Simulation summary

crystal  symmetry  case  functional  remark  result
YCuSTe  R-3m  -  MACE-MPA-0 (machine-learned potential)  -  formation energy per atom -1.13 eV atom⁻¹
La3Fe2Sn7  P2/m  Ca replacing La (Ca_La) (next to 4 Fe and 10 Sn), site fraction 1/6  DFT-r2SCAN  doubtful: it includes the strain energy of another functional's geometry  energy of substitution 0.80 eV
Ta2W2Ru  I4/mmm  neutral vacancy on the Ru sublattice (V_Ru), relative to the pure elements, supercell of 25 atoms  DFT-r2SCAN  -  formation energy E_f 2.36 eV
ScNbGe  I4/mmm  (001) facet, 22.2 Å thick film  DFT-r2SCAN  -  work function φ 2.88 eV
GaBiTe2  R-3m  (10-10) facet, 5.1 Å thick film  DFT-r2SCAN  -  VBM depth below vacuum 4.45 eV
FeIr2  P-3m1  -  vdW-DF-cx  -  net magnetic moment μ 0.83 μB per atom
YSeF  P63/mmc  (10-10) facet, 10.5 Å thick film  DFT-HSE06  -  computed minimum direct energy gap 2.936 eV
In4GaAsSb4  I-4m2  -  SevenNet-l3i5 (machine-learned potential)  -  softest optical mode frequency at q = 0 (negative if unstable) 30.13 cm^-1